1. Ba3Bi2O6 in I4/mmm, on the lattice of Ba3In2O6: DFT (PBEsol) average distance from each atom to its closest neighbor 2.260 Å, mean Bi-site bond distance (CN = 5) 2.182 Å
2. tetragonal WRh in P4/mmm: DFT (PBE) average distance from each atom to its closest neighbor 2.755 Å, length of lattice vector a 2.755 Å, length of lattice vector c 3.935 Å, mean Rh-site bond distance (CN = 12) 2.764 Å
3. orthorhombic Ni6In2BiSb in Pmm2, +1% biaxial strain parallel to (100), zero out-of-plane strain: DFT (r2SCAN) average distance from each atom to its closest neighbor 2.519 Å, minimum distance from Sb to its nearest neighbors 2.392 Å, longest center-to-vertex distance in the Sb coordination polyhedron 2.731 Å
4. monoclinic Li2Zn2GaSb in Pm, -3.6% biaxial strain parallel to (001), zero out-of-plane strain: DFT (PBE) average distance from each atom to its closest neighbor 2.576 Å, minimum distance from Zn to its nearest neighbors 2.446 Å, longest center-to-vertex distance in the Zn coordination polyhedron 2.931 Å
5. rhombohedral ordered Sn0.25Ge0.75 in R3m, +2% biaxial strain parallel to (11-20), zero out-of-plane strain: DFT (PBEsol) average distance from each atom to its closest neighbor 2.543 Å, minimum distance from Sn to its nearest neighbors 2.623 Å, longest center-to-vertex distance in the Sn coordination polyhedron 2.692 Å
6. L10 PtZn, +2% biaxial strain parallel to (001), zero out-of-plane strain: DFT (PBE) average distance from each atom to its closest neighbor 2.725 Å, minimum distance from Pt to its nearest neighbors 2.725 Å, longest center-to-vertex distance in the Pt coordination polyhedron 2.934 Å
7. monoclinic MgZn6O7 in C2/m, +2.4% strain along the [010] axis, no transverse cell relaxation: DFT (PBEsol) average distance from each atom to its closest neighbor 2.127 Å, minimum distance from Zn to its nearest neighbors 2.124 Å, longest center-to-vertex distance in the Zn coordination polyhedron 2.168 Å
8. tetragonal TaMo3 in P4/mmm, lattice fixed to that of WMo3: DFT (PBEsol) average distance from each atom to its closest neighbor 2.708 Å, mean Ta-site bond distance (CN = 8) 2.737 Å
9. TiWO5 in Amm2, +2.25% shear strain between [100] and [010]: DFT (PBEsol) average distance from each atom to its closest neighbor 1.884 Å, minimum distance from W to its nearest neighbors 1.815 Å, longest center-to-vertex distance in the W coordination polyhedron 2.001 Å
10. LiCdBi in F-43m, on the lattice of LiMgBi: DFT (PBEsol) average distance from each atom to its closest neighbor 2.925 Å, mean Cd-site bond distance (CN = 4) 2.925 Å
11. orthorhombic La2ZnPbSi2 in Imm2, lattice fixed to that of La2HgPbSi2: DFT (PBEsol) average distance from each atom to its closest neighbor 2.738 Å, mean Zn-site bond distance (CN = 3) 2.410 Å
12. trigonal InGa3SeS3 in P3m1, -3% strain along the [0001] axis, no transverse cell relaxation: PBE+D3(BJ) average distance from each atom to its closest neighbor 2.420 Å, minimum distance from In to its nearest neighbors 2.492 Å, longest center-to-vertex distance in the In coordination polyhedron 2.601 Å